DFT results

We ran HSE06 + Boltzmann transport with a constant mean free path on the titanium phosphide Ti4P3 (space group I-43d) (r2SCAN lattice parameters and atomic positions) (remark: not checked against measurements) and found that its transverse ordinary magnetoresistance Δρ/ρ0 (three-axis mean, B × mean free path = 100 T·nm) is 1.5 %, its transverse ordinary magnetoresistance Δρ/ρ0 (three-axis mean, B × mean free path = 1000 T·nm) is 34 %, its longitudinal orbital magnetoresistance Δρ/ρ at Bℓ = 100 T nm, averaged over three axes is 0.95 % and its longitudinal orbital magnetoresistance Δρ/ρ at Bℓ = 1000 T nm, averaged over three axes is 23 %. We ran ωB97M-V//ωB97X-D3(BJ) on gaseous InH(OiPr)⁻ (anion of: hydrido(isopropoxo)indium) and found that its spin degeneracy of the electronic ground state is 1.